DFT results

Compound, Space group, System, Method, Remark, Result
TiZn2Si, P4/mmm, +2% biaxial strain in the (001) plane, SOGGA, -, lowest q = 0 optical phonon frequency ν_opt (minus sign if imaginary) 156.8 1/cm
ThCs2Cl4IBr, "Cm, No. 8", -, DFT-r2SCAN, -, average distance from Br to the nearest atom 2.861 Å; average distance from I to the nearest atom 3.114 Å
PdIr2Si2, "P4/mbm, No. 127", -, DFT-PBEsol, -, heat of formation -0.6 eV/atom
ordered Cd0.5Hg0.5S, "C2, No. 5", -, DFT-r2SCAN, doubtful: two programs disagree under PBEsol, minimum first-shell distance around S 2.410 Å
Rh4S3OCl4, "P3m1, No. 156", -, DFT-PBEsol, -, calculated lowest direct band-gap energy E_dir 0.941 eV
AsSb3STe5, "R3m, No. 160", -, r2SCAN+rVV10, -, heat of formation -0.1 eV/atom
InNaF2Cl2, "P4/mmm, No. 123", -, DFT-r2SCAN, -, mean atomic volume 23 Å³/atom
ordered CsK0.5Rb0.5AuP, "Pm, No. 6", -, SevenNet-l3i5 (machine-learned potential), -, bulk modulus 14 GPa
InYP2O8, "I-4m2, No. 119", -, DFT-HSE06, -, calculated E_gap 5.3 eV
ordered LuTa0.5Nb0.5Se4, "P2, No. 3", -, PET-MAD-S 1.6 (machine-learned potential), doubtful: the cell and its end members may not have kept one structure, excess enthalpy over a mechanical mixture of P2/c LuTaSe4 and P2/c LuNbSe4 -0.497 meV per atom
hexagonal-diamond germanium, -, "ε_[1-100] = -3%, uniaxial", Tersoff (force field), -, E_strain 9.263 meV per atom; tension-positive uniaxial stress -4.339 GPa
Sn3SeS, Cmcm, -, PET-OMat-S (machine-learned potential), without LO-TO splitting, ω_max(Γ) 190 1/cm